DFT results

PBEsol on HSE06 geometries run on GaN, N-on-Ga antisite defect (N_Ga), charge +1, spin 1/2, about C3v symmetry, nucleus: Ga with 4 N at 1.95 to 1.97 Å, 5.57 Å from the atom with the most spin finished: ⁶⁹Ga quadrupole coupling constant = 5.64 MHz, spin density integrated over the atom's Voronoi cell = 0.001 electrons
DD-PBE0 on HSE06 geometries run on beta-Ga2O3 [C2/m], interstitial C, charge +3, spin 1/2, about Cs symmetry, nucleus: Ga with 6 O at 1.91 to 2.11 Å, 4.84 Å from the atom with the most spin, mean of 2 alike (remark: this charge is never the stable one) finished: ⁶⁹Ga quadrupole coupling constant = 12.5 MHz, spin density integrated over the atom's Voronoi cell = 0.002 electrons